DFT results

HfMn6Ga6 (Imm2)
functional: r2SCAN
volume: 15.0 Å³ per atom

orthorhombic CuCo2La2 (Immm, #71)
functional: r2SCAN
states at the Fermi level: 0.58 per eV per atom

KCdNpCl6 (P-31c)
functional: r2SCAN+rVV10
volume: 30.5 Å³ per atom

B-type yttrium(III) oxide
functional: r2SCAN
mean Bader basin volume (Y): 12.5 Å³
mean Bader basin volume (O): 14.6 Å³

orthorhombic IrSm3 (Pnma, #62)
functional: r2SCAN
remark: 4f moments left out
log moment slope with log volume: 5.32
hydrostatic bulk modulus: 53.6 GPa

monoclinic V2TiBi6O16 (C2, #5)
functional: r2SCAN
electron effective mass: 1.90 electron masses

orthorhombic SnMgCu2Te4 (Pmn21, #31)
functional: r2SCAN with spin–orbit coupling
r2SCAN gap with the coupling: 0.33 eV

orthorhombic BiNbTi6 (Amm2, #38)
functional: r2SCAN
log moment slope with log volume: 3.23
hydrostatic bulk modulus: 106 GPa